Calculated properties

Calculations on InGaVF₆ in P312 with r2SCAN+U yield a B/G of 3.16, a P-wave velocity VP of 3.81 km s⁻¹, a transverse elastic wave velocity vt of 1.80 km s⁻¹, an average sound speed v_avg of 2.02 km s⁻¹, a θD of 238 K and a minimum lattice contribution to the thermal conductivity of 0.64 W/mK.

With r2SCAN, we obtain for Rb₄CaCd₃F₁₂ in Im3̄m a C11 of 123 GPa, a C12 of 32.9 GPa and a C44 of 19.0 GPa.

Calculations on Sr7ZrN6 in Pbcn with r2SCAN shifted to the HSE06 gap yield a computed energy difference ΔE (absorption onset minus band gap) of 0.34 eV, a threshold energy for direct absorption of 10 per micrometer of 3.08 eV, an absorption coefficient at 589 nm from direct transitions of 0.34 per μm and a η_max of an ideal 0.5 μm thick solar cell (direct transitions only) of 15.7 %.

Calculations on BaCaTe2 in C2/m with r2SCAN+rVV10 yield a C44 of 19.1 GPa, a C55 of 24.1 GPa, a C66 of 31.7 GPa, a C15 of -4.8 GPa, a C25 of -8.0 GPa and a C35 of 11.1 GPa.

Calculations on Sr₃Au₄Ga₄ in Immm with r2SCAN yield a N(EF) including spin-orbit coupling of 0.52 per eV per atom.

Calculations on La₂YP₃ in P3̄m1 with r2SCAN+rVV10 (remark: metallic, and in good metals electrons carry most of the heat) yield a B/G of 1.56, a P-wave velocity VP of 5.57 km s⁻¹, a transverse elastic wave velocity vt of 3.27 km s⁻¹, an average sound speed v_avg of 3.63 km s⁻¹, a θD of 365 K and a minimum lattice contribution to the thermal conductivity of 0.77 W/mK.

With r2SCAN+rVV10, we obtain for CsPOS₂ in Immm an average QTAIM atomic volume of Cs of 37.9 Å^3, an average QTAIM atomic volume of P of 7.0 Å^3, an average QTAIM atomic volume of O of 17.1 Å^3 and an average QTAIM atomic volume of S of 36.2 Å^3.

Calculations on Ca₂AlRhO₅ in Cmc2₁ with r2SCAN yield an electron effective mass me* along the a direction of 0.76 m_0, an electron mass parallel to the c-axis of 1.3 m_0 and an electron mass parallel to the b-axis of 42 m_0.